{"formula": "Sc2SiS", "case": "thin film exposing the (11-20) face, ~7 Å slab cut parallel to the {110} planes of the cubic parent structure", "xc": "HSE06", "calculated energy band gap [eV]": 0.00}
{"formula": "SrY4Se5", "sg": "R-3m", "case": "neutral Se vacancy (site 1 of 3), 30-atom supercell", "xc": "HSE06", "electronic density of states near the Fermi level (within about 0.4 eV) [states/eV per atom]": 0.382}
{"formula": "Rb2Cd2SSe2", "sg": "C2/m", "xc": "AM05", "remark": "doubtful", "harmonic mean of the directional hole effective masses [m_0]": 0.735}
{"formula": "Ti2V2C3", "sg": "C2/m", "xc": "PBEsol", "electronic density of states near the Fermi level (within about 0.4 eV) [states/eV per atom]": 0.431}
{"formula": "VNiGa", "sg": "I4mm", "xc": "r2SCAN", "electronic density of states near the Fermi level (within about 0.2 eV) [states/eV per atom]": 0.659, "avg. Fermi velocity vF [10⁵ m/s]": 2.883}
{"formula": "YScSe2", "sg": "R-3m", "xc": "r2SCAN+D3(BJ)-ATM", "electronic density of states near the Fermi level (within about 0.4 eV) [states/eV per atom]": 0.536}
{"formula": "Cs2TlCl5", "sg": "I4mm", "case": "neutral Cl vacancy (1-fold site), 32-atom supercell", "xc": "PBEsol", "net μ_spin per cell [μ_B]": 1, "largest atomic spin magnetic moment [μ_B]": 0.227}
{"formula": "La3Rh2Pt7", "sg": "C2/m", "case": "neutral Rh vacancy, 36-atom cell, from the pure elements", "xc": "HSE06", "remark": "doubtful: it includes the strain energy of another functional's geometry", "ΔEf [eV]": 0.98}
{"formula": "ZrIr2Si", "sg": "Cmcm", "case": "(001) surface plane, 13.8-Å-thick slab", "xc": "HSE06", "electronic density of states near the Fermi level (within about 0.2 eV) [states/eV per atom]": 0.497}
{"formula": "Sc4CBiPb", "sg": "Cmcm", "xc": "HISS+SOC", "calculated energy band gap [eV]": 0.00}
{"formula": "2H delafossite AgAlO2", "case": "In incorporated on the Ag sublattice, doped with 25% indium", "xc": "HSE06", "calculated occupied-unoccupied gap [eV]": 0.077}
{"formula": "KLi2AsBr6", "sg": "R-3", "case": "(11-20) surface plane, 10.0-Å-thick slab", "xc": "HSEsol", "calculated minimum direct energy gap [eV]": 3.388}
{"formula": "Hg2Zn3S4Se", "sg": "I-4m2", "xc": "HSE06", "calculated largest eigenvalue gap in the neighborhood of the Fermi level [eV]": 1.630, "calculated occupied-unoccupied gap [eV]": 1.630}
{"formula": "Pd8GaGe2", "sg": "Immm", "xc": "HSE06", "electronic density of states near the Fermi level (within about 0.4 eV) [states/eV per atom]": 0.250}
{"formula": "Co3PdNi4", "sg": "Pmm2", "xc": "PBEsol", "electronic density of states near the Fermi level (within about 0.4 eV) [states/eV per atom]": 1.204, "degree of spin polarisation around EF [%]": -64.35, "largest atomic spin magnetic moment [μ_B]": 1.792}
{"formula": "Hf2MoGe2", "sg": "P4/mbm", "xc": "PBEsol", "electronic density of states near the Fermi level (within about 0.4 eV) [states/eV per atom]": 0.342}
{"formula": "MgY2S3", "sg": "I4/mmm", "case": "(110) surface plane, 10.7-Å-thick slab", "xc": "r2SCAN+SOC", "electronic density of states near the Fermi level (within about 0.2 eV) [states/eV per atom]": 0.343}
{"formula": "Ga4AlBN4Sb2", "sg": "Cm", "xc": "optB88-vdW", "formation energy [eV/atom]": -0.15}
{"formula": "ordered Hg0.75Zn0.25Te", "sg": "Amm2", "xc": "WC", "calculated occupied-unoccupied gap [eV]": 0.000}
{"formula": "Mn2V2Cr3Ru", "sg": "Pmmm", "xc": "r2SCAN", "remark": "doubtful", "K0 [GPa]": 145}
{"formula": "CoAlGe", "sg": "P4/nmm", "case": "Si substituting for Ge, 1 in 8", "xc": "r2SCAN+rVV10", "electronic density of states near the Fermi level (within about 0.4 eV) [states/eV per atom]": 0.358, "degree of spin polarisation around EF [%]": 21.40, "net μ_spin per cell [μ_B]": 4.337, "largest atomic spin magnetic moment [μ_B]": 0.653}
{"formula": "BSi2P", "sg": "I-42d", "case": "(110) surface, 8.8 Å film", "xc": "PBEsol", "E_surf [J/m^2]": 1.86}
{"formula": "ilmenite CdSnO3", "sg": "R-3", "case": "Cu substituting for Sn, 1 in 8", "xc": "LDA+U", "calculated largest eigenvalue gap in the neighborhood of the Fermi level [eV]": 0.651, "calculated occupied-unoccupied gap [eV]": 0.000, "observed": "undoped CdSnO3 (ilmenite, R-3): band gap 3.07 eV"}
{"formula": "V3Ag2", "sg": "I4/mmm", "case": "Ti incorporated on the vanadium sublattice (8-fold site), 1 out of 15", "xc": "HSE06", "remark": "doubtful: it includes the strain energy of another functional's geometry", "substitution energy [eV]": 0.59}
{"formula": "InGaAlAs3", "sg": "P3m1", "case": "neutral Al vacancy, 24-site supercell, all Δμ = 0 relative to the elemental phases", "xc": "r2SCAN+D3(BJ)", "remark": "doubtful: it includes the strain energy of another functional's geometry", "ΔEf [eV]": 4.15}
{"formula": "RbCdSbCl6", "sg": "P312", "xc": "LDA", "calculated energy band gap [eV]": 3.34}
{"formula": "Ca2Pd3", "sg": "Cmce", "xc": "MS-PBEl", "electronic density of states near the Fermi level (within about 0.2 eV) [states/eV per atom]": 0.307}
{"formula": "In5GaTe4Se2", "sg": "P3m1", "case": "neutral Te vacancy (site 4 of 4), 36-atom supercell", "xc": "r2SCAN+SOC", "electronic density of states near the Fermi level (within about 0.4 eV) [states/eV per atom]": 0.338}
{"formula": "TaPd23Sn8", "sg": "P4/mmm", "xc": "r2SCAN+D3(BJ)-ATM", "calculated occupied-unoccupied gap [eV]": 0.000}
{"formula": "AuAg4", "sg": "I4/mmm", "case": "(110) surface plane, 4.1-Å-thick slab", "xc": "r2SCAN", "mean distance to the closest neighbouring atom [angstrom]": 2.841, "slab thickness between the outermost nuclei [angstrom]": 2.030, "minimum interatomic distance [angstrom]": 2.808}
{"formula": "ordered Zr0.5Ti1.5CoGe", "sg": "Pm", "xc": "r2SCAN", "density [g/cc]": 6.668, "mean distance to the closest neighbouring atom [angstrom]": 2.485, "cell length a [angstrom]": 5.157, "b-axis lattice constant [angstrom]": 3.706, "c lattice constant [angstrom]": 6.491, "conventional unit-cell parameter β [°]": 91.42}
{"formula": "post-perovskite MgGeO3", "case": "(110) surface plane, 10.8-Å-thick slab", "xc": "r2SCAN+rVV10", "CBM depth below vacuum [eV]": 3.76}